DFT results

PBEsol ΔSCF on r²SCAN+rVV10 geometries gives a Cl atom (in Cl2Mo; bonded to Mo, and to Co of the surface; one of 2 alike) of the adsorbed product of the step MoCl3* → MoCl2* + Cl* (earlier: MoCl5 dissociates at its bond to Cl, then the fragment gives Cl to the face) on bare Co(0001) surface (adsorbed at an areal density of 1.19/nm²) (remark: not checked against measurements; the product may have lower forms) a BE(Cl 2p3/2) + Φ(adsorbate-free surface) − BE(Cl 2p3/2, Cl bonded to H in HCl gas) of -3.61 eV. r²SCAN-D4//ωB97X-D3(BJ) predicts that the product complex of the gas-phase ligand exchange Sb(N(CH3)2)3 + Zn(C2H5)2 → Sb(N(CH3)2)2(C2H5) + Zn(N(CH3)2)(C2H5) (singlet) (remark: not checked against measurements) has a 298 K enthalpy referenced to the isolated reactants of -89.4 kJ mol⁻¹. HSE06 on r²SCAN geometries predicts that an O atom (bonded to 3 In and 1 Ga at 1.88 to 2.53 Å) in amorphous 3:2:1 indium-gallium-zinc oxide (non-defective cell, melt-quench realization 4) (remark: such values missed their lab check; a learned potential made the glass) has a nuclear quadrupole coupling constant C_Q of ¹⁷O of 2.09 MHz. harmonic transition-state theory on RPBE//rev-vdW-DF2 predicts that the dissociation of adsorbed Ni(CH2CHCH2)2 into adsorbed Ni(CH2CHCH2) and CH2CHCH2 on the Al/Ni-terminated NiAl(110) surface bearing 5.3 C2H5 per nm² (supercell area of 0.94 nm²) (remark: the layer has a lower arrangement that the search missed; the layer rearranges into a higher form than its reference, and a lower one may exist; may be too fast, as any rise to the separated fragments isn't counted; the reactant is unbound in this method, so this means little) has a log10 of the forward rate constant in s⁻¹ at 200 °C of -22.8, a log10 of the forward rate constant in s⁻¹ at 300 °C of -16.7 and a log10 of the forward rate constant in s⁻¹ at 400 °C of -12.5. DD-PBE0 on HSE06 geometries predicts that a Ga substitutional on Si adjacent to a Zr substitutional on Si in alpha-quartz silica (space group No. 154) (charge 0, spin 1/2, about C1 symmetry, nucleus: Si with 4 O at 1.60 to 1.62 Å, 4.84 Å from the atom with the most spin) (remark: HSE06, which gave the structure, may spread the hole too far; the isotropic part lacks core polarization) has an isotropic HFCC of ²⁹Si of 0.47 MHz and a ²⁹Si anisotropic hyperfine parameter b (with A∥ = a + 2b) of -0.13 MHz. r²SCAN gives an O atom (bonded to 4 Zn; 3.40 Å from the defect) at an O vacancy holding two H (charge 0; as two H on metals; the missing O was bonded to 1 Ga and 3 Zn; nearest metals Ga at 1.6 Å, Zn at 2.1 Å, Zn at 2.2 Å, Zn at 3.0 Å and Zn at 3.5 Å) in amorphous Ga-Zn oxide (Ga:Zn = 1:5) (remark: such values missed their lab check; a learned potential made the glass; includes a lasting rearrangement of the glass) a nuclear quadrupole coupling constant C_Q of ¹⁷O of 4.27 MHz and an electric-field-gradient (EFG) asymmetry η of 0.40. r²SCAN with HSE06 band edges predicts that a Co substitutional on La in hexagonal lanthanum oxide (space group No. 164) (remark: a further charge may be stable; the carriers may be the host's own; a charge may not be stable; this method missed its lab check) has a q_max (stable charge states) of 4 e. HSE06 on r²SCAN geometries gives an O atom (bonded to 4 In; 3.11 Å from the defect) at an O vacancy holding one H (charge +1; as H on metal; the missing O was bonded to 1 In, 1 Ga and 1 Zn; nearest metals Ga at 1.8 Å, Zn at 2.0 Å, In at 2.2 Å, In at 3.3 Å and In at 3.7 Å) in amorphous 10:1:1 indium-gallium-zinc oxide (remark: such values missed their lab check; a learned potential made the glass; the structure isn't a minimum in HSE06) a nuclear quadrupole coupling constant C_Q of ¹⁷O of -1.71 MHz. r²SCAN predicts that interstitial Fe at the Frank partial of vacancy type in cubic Si (silicon) (space group No. 227) (Burgers vector 1/3⟨111⟩, line along ⟨110⟩, fault plane (111), core structure: 5/7 ring, with every atom fourfold, one defect per 15.4 Å of line) has a nearest-neighbor distance of Fe in bulk, q = +1 of 2.41 angstrom, a Löwdin charge of Fe in the bulk, charge state +1 of 0.77 e and a Hirshfeld moment on the Fe atom in the bulk crystal (q = +1) of 2.46 Bohr magnetons. rev-vdW-DF2 gives BH2N(C(CH3)(NCH3))(CH3)* → BHN(C(CH3)(NCH3))(CH3)* + H* on the Rh(111) surface (remark: this method missed its lab check; a lower, chelated state may have been missed) a barrier height from the adsorbed reactant to the transition state of 0.03 eV. rev-vdW-DF2 predicts that the band of the antisymmetric C-H stretch of CH2 bonded to two C (2 modes per cell) at the reacting site after the step Ru(EtCp)2 → C14H17Ru* + H* (Ru(EtCp)2 dissociates at a C-H bond of an ethyl's CH3) on pristine Ir(111) (1.0 nm² surface cell) (remark: the product may have lower forms) has an average length of the stretching bonds of 1.107 angstrom. DD-PBE0 on HSE06 geometries predicts that a Pt substitutional on Si in zinc-blende SiGe (ordered alloy, paramagnetic S = 1/2 centre, net charge +1, ~C3v) (remark: sensitive to the k-mesh) has a total spin-up minus spin-down population of the Ge atoms of 0.50 electrons, a total spin-up minus spin-down population of the Pt atoms of 0.20 electrons and a total spin-up minus spin-down population of the Si atoms of 0.30 electrons. LAK with a full core hole on r²SCAN geometries predicts that an O atom (neighbours Ga at 1.86 Å (which has 4 O), Zn at 1.95 Å (4 O), Ga at 2.12 Å (5 O), Zn at 2.15 Å (4 O)) in amorphous gallium zinc oxide with an atomic Ga:Zn ratio of 1:2 (melt-quench model no. 1, without defects, 1 eV smearing, energy calibration from the experimental ZnO peak position) (remark: not checked against measurements; a learned potential made the glass) has a cross section at the 1st of 2 maxima in the O K-edge NEXAFS spectrum of 1.23 Mb and an oxygen K-edge photoabsorption cross section at peak 2 of 2 of 0.53 Mb. r²SCAN molecular dynamics gives a recoiling In atom in InGaAs2 (CuAu-ordered ZB, knock-on atom with 4 As neighbours, 144-atom box at 0 K, near-[100] recoil (≈3° off), 56° off the nearest bond, undeflected path passing 1.9 Å from the As atom 4.5 Å ahead) (remark: not checked against measurements) an excess energy of the relaxed damaged cell over the undamaged cell following a recoil of 18.8 eV of 5.25 eV and an excess energy of the relaxed damaged cell over the undamaged cell following a recoil of 20.6 eV of 5.25 eV. r²SCAN+rVV10 gives the ligand transfer F* + HCOOH → HCOO* + HF, which hands HCOO to a top Zn atom (originally bonded to 5 F) on ZnF2(110) (1.65 nm² supercell) (remark: not checked against measurements; the product has a lower form) a reaction energy from the separated reactants to the separated products of -0.19 eV and a ΔE_des of the gaseous product of 0.73 eV. ωB97M-V//ωB97X-D3(BJ) predicts that gaseous Sb(NHMe)3 (name: tris(methylamido)antimony) (remark: the ion is at best metastable) has a contribution of antimony 5p atomic orbitals to the molecular orbital holding the excess electron in the relaxed anion of 64 %, a contribution of nitrogen 2p atomic orbitals to the molecular orbital holding the excess electron in the relaxed anion of 27 %, a residual weight of the relaxed anion's extra-electron orbital after projecting out the occupied free-atom shells of 5 % and an RMS radius of the excess-electron orbital in the relaxed anion of 2.2 angstrom.